GaAl3P4 [P-43m], Ca on Ga's site, an ordered alloy by DD-RSH-CAM (remark: not converged with the cell's size; a lower state may be missing; this method missed its lab check on levels) → emission width at 300 K (electron capture at charge 0) 0.29 eV
Dy2O3 [Ia-3], Re-on-Dy substitution, at the 8a Wyckoff position with 6 O nearest neighbours, average distance 2.28 Å by DD-RSH-CAM → emission width at 300 K (electron capture at charge +2) 0.74 eV
ordered In0.5Al0.5P [P-4m2], Co interstitial by HSE06 (remark: a lower state may be missing; this method missed its lab check on levels) → emission width at 300 K (hole capture at charge 0) 0.30 eV
ordered Ga0.875Al0.125As [F-43m], C interstitial, atomically ordered alloy by HSE06 (remark: a lower state may be missing; this method missed its lab check on levels) → emission width at 300 K (hole capture at charge -1) 0.36 eV
α-Ga2O3, vanadium-on-Ga substitution by DD-RSH-CAM (remark: this method missed its lab check on levels) → emission width at 300 K (hole capture at charge 0) 0.75 eV
ordered Mg0.75Cd0.25Te [P-43m], Ge-on-Cd substitution, atomically ordered alloy by HSE06 → emission width at 300 K (electron capture at charge +1) 0.34 eV
ordered ZnSe0.25S0.75 [P-43m], Ni-on-Zn substitution, atomically ordered alloy by HSE06 (remark: this method missed its lab check on levels) → emission width at 300 K (hole capture at charge -1) 0.29 eV
cubic ZnS, Ti-on-Zn substitution by HSE06 (remark: this method missed its lab check on levels) → emission width at 300 K (hole capture at charge 0) 0.35 eV